Compound, Case, Method, Remark, Result
vacuum-separated ZrO2 (100) slab containing 6 cation layers and constructed from the monoclinic structure (space group P21/c), with 2 × (O replaced by NH) on each face per 28 Å² cell, HSE06 on r2SCAN+rVV10 geometries, not checked against measurements; sensitive to the arrangement of H, "absolute difference in E_vac between the top and bottom surfaces 0.00 eV; ionisation potential shift relative to the clean slab (measured from the bulk valence band maximum, averaged over the two faces) -1.70 eV"
vacuum-separated HfO2 (001) slab containing 6 cation layers and constructed from the monoclinic structure (space group P21/c), with 3 H2O taken up on each face per 26 Å² cell, PBEsol on r2SCAN+rVV10 geometries, not checked against measurements; some molecules are loosely bound and turn easily; sensitive to the arrangement of H, absolute difference in E_vac between the top and bottom surfaces 0.00 eV